r2SCAN+U predicts that trigonal BaInCr2O8 [P-3, No. 147] has an E_form of -2.09 eV/atom. r2SCAN predicts that cubic Sc2Cu6Al5 [Pm-3, No. 200] (remark: metallic, and in good metals electrons carry most of the heat) has a bulk-to-shear modulus ratio of 1.47, a longitudinal sound velocity v_L of 6.60 km s⁻¹, a transverse acoustic velocity of 3.94 km s⁻¹, a mean sound speed of 4.36 km s⁻¹, a Debye temperature θ_D of 535 K and a κ_L,min of 1.4 W m⁻¹ K⁻¹. r2SCAN+rVV10 gives monoclinic C12H10N2 [Pc, No. 7] an electron occupation of the 2p subshell per carbon atom of 2.8, a VBM-referenced center of mass of the occupied C 2p partial DOS of -4.85 eV, an electron occupation of the 1s subshell per hydrogen atom of 0.7, a VBM-referenced center of mass of the occupied H 1s partial DOS of -5.82 eV, an electron occupation of the 2p subshell per nitrogen atom of 3.6 and a VBM-referenced center of mass of the occupied N 2p partial DOS of -3.26 eV. r2SCAN predicts that tetragonal Ti2Ni2Cu2GaAl [P-4m2, No. 115] has a principal EFG component V_zz at the Ni site of 0.29 ×10²¹ V/m², an asymmetry parameter η of the Ni EFG tensor of 0.91, a magnitude of the Ni quadrupole coupling constant of 1.14 MHz, a Ni NQR frequency ν_NQR (highest line) of 0.644 MHz, a principal EFG component V_zz at the Cu site of -0.22 ×10²¹ V/m² and an asymmetry parameter η of the Cu EFG tensor of 0.96. HSE06 predicts that monoclinic MgCoF5 [C2/c, No. 15] has a calculated min. direct gap of 4.23 eV. r2SCAN predicts that ZrTi5Rh6 [Cmmm] has a N_4d(E_F) of Zr in states/(eV·Zr atom) of 0.90, a N_3d(E_F) of Ti in states/(eV·Ti atom) of 0.98 and a N_4d(E_F) of Rh in states/(eV·Rh atom) of 0.37. r2SCAN gives the 193Ir Mössbauer spectrum of RuIrCu [P4/nmm] an Ir Mössbauer shift δ (w.r.t. Ir metal) of 0.57 mm/s. HSE06 gives monoclinic IrV3Te8 [C2/m, No. 12] a calculated bandgap energy of 0.00 eV. r2SCAN gives monoclinic AgNpO4 [P21/c, No. 14] an electron occupation of the 2p subshell per oxygen atom of 4.4 and a VBM-referenced center of mass of the occupied O 2p partial DOS of -3.50 eV. r2SCAN gives tetragonal Pr7Co6Al7 [P4/mbm, No. 127] a Drude plasma frequency of 1.05 eV, a r.m.s. Fermi speed of 1.34 ×10⁵ m/s, a λ × ρ_0 of 65.2 ×10⁻¹⁶ Ω m², a lowest plasma frequency ω_p of 1.03 eV, a maximum plasma frequency of 1.09 eV and a resistivity scaling figure of merit ρλ for the best axis of 62.6 ×10⁻¹⁶ Ω m². r2SCAN+rVV10 gives orthorhombic CsLuZnS3 [Cmcm, No. 63] a splitting of the top two valence bands of 0.03 eV. r2SCAN+rVV10 predicts that monoclinic Sr2Ca3LaTe6 [C2/m, No. 12] has a worst-axis resistivity scaling figure of merit ρ_0 × λ of 68.7 ×10⁻¹⁶ Ω m².